At the RPBE against the same mixture relaxed again level, Ti6Pt7Ge3As4 (R3, no. 146) (compare: mixture) shows a RPBE formation energy with respect to the mixture of competing phases of 45 meV atom⁻¹. According to RPBE against the same mixture relaxed again, NiP (Pbca, no. 61) (compare: mixture) has a RPBE formation energy with respect to the mixture of competing phases of 16 meV atom⁻¹. At the RPBE against the same mixture relaxed again level, Hf4TlGaPbN2 (Pmn21, no. 31) (compare: mixture) shows a RPBE formation energy with respect to the mixture of competing phases of 122 meV atom⁻¹. At the RPBE against the same mixture relaxed again level, Ta4Ag3Al4C2 (P-3m1, no. 164) (compare: mixture) shows a RPBE formation energy with respect to the mixture of competing phases of 24 meV atom⁻¹. According to RPBE against the same mixture relaxed again, Ba3In2N4 (C2/c) (compare: mixture) has a RPBE formation energy with respect to the mixture of competing phases of 298 meV atom⁻¹. At the RPBE against the same mixture relaxed again level, Y4Te4I (I4/m, no. 87) (compare: mixture) shows a RPBE formation energy with respect to the mixture of competing phases of 52 meV atom⁻¹. At the RPBE against the same mixture relaxed again level, NaHgVO4 (Imma, no. 74) (compare: mixture) shows a RPBE formation energy with respect to the mixture of competing phases of 96 meV atom⁻¹. According to RPBE against the same mixture relaxed again, TaFe3 (P63/mmc, no. 194) (compare: mixture) has a RPBE formation energy with respect to the mixture of competing phases of 164 meV atom⁻¹. According to RPBE against the same mixture relaxed again, BeAl2SiO6 (Pna21, no. 33) (compare: mixture) has a RPBE formation energy with respect to the mixture of competing phases of 78 meV atom⁻¹. According to RPBE against the same mixture, Sm3Ru4Ge13 (Pm-3n, no. 223) (compare: mixture) has a RPBE formation energy with respect to the mixture of competing phases of 28 meV atom⁻¹. According to RPBE against the same mixture relaxed again, ScCuSb (P3m1, no. 156) (compare: mixture) has a RPBE formation energy with respect to the mixture of competing phases of 54 meV atom⁻¹. According to RPBE against the same mixture relaxed again, CaTaN2 (Fd-3m, no. 227) (compare: mixture) has a RPBE formation energy with respect to the mixture of competing phases of 85 meV atom⁻¹. According to RPBE against the same mixture relaxed again, Cs2PtGe2 (P-1, no. 2) (compare: mixture) has a RPBE formation energy with respect to the mixture of competing phases of 64 meV atom⁻¹. According to RPBE against the same mixture relaxed again, Nb10ZnAl4 (P42/mnm) (compare: mixture) has a RPBE formation energy with respect to the mixture of competing phases of -17 meV atom⁻¹. At the RPBE against the same mixture relaxed again level, Ga2AlSe3 (P-31m) (compare: mixture) shows a RPBE formation energy with respect to the mixture of competing phases of 11 meV atom⁻¹. According to RPBE against the same mixture relaxed again, ScZrRuCu (P4/nmm, no. 129) (compare: mixture) has a RPBE formation energy with respect to the mixture of competing phases of 49 meV atom⁻¹. According to RPBE against the same mixture relaxed again, La3Cr2N6 (I4/mmm, no. 139) (compare: mixture) has a RPBE formation energy with respect to the mixture of competing phases of 54 meV atom⁻¹. According to RPBE against the same mixture relaxed again, Ba23Sr6ZnO30 (P1, no. 1) (compare: mixture) has a RPBE formation energy with respect to the mixture of competing phases of 25 meV atom⁻¹. According to RPBE against the same mixture relaxed again, Ta2Au6Al (C2/m, no. 12) (compare: mixture) has a RPBE formation energy with respect to the mixture of competing phases of 35 meV atom⁻¹. According to RPBE against the same mixture relaxed again, PbCu15Zn8GaSn7S32 (P1, no. 1) (compare: mixture) has a RPBE formation energy with respect to the mixture of competing phases of 23 meV atom⁻¹. According to RPBE against the same mixture, Li2GeO3 (C2/c, no. 15) (compare: mixture) has a RPBE formation energy with respect to the mixture of competing phases of 8 meV atom⁻¹. According to RPBE against the same mixture relaxed again, ScInTe2 (R-3m, no. 166) (compare: mixture) has a RPBE formation energy with respect to the mixture of competing phases of -7 meV atom⁻¹. According to RPBE against the same mixture relaxed again, SrZn12 (Fm-3c) (compare: mixture) has a RPBE formation energy with respect to the mixture of competing phases of -1 meV atom⁻¹. At the RPBE against the same mixture relaxed again level, Y3Si2 (R-3) (compare: mixture) shows a RPBE formation energy with respect to the mixture of competing phases of 53 meV atom⁻¹.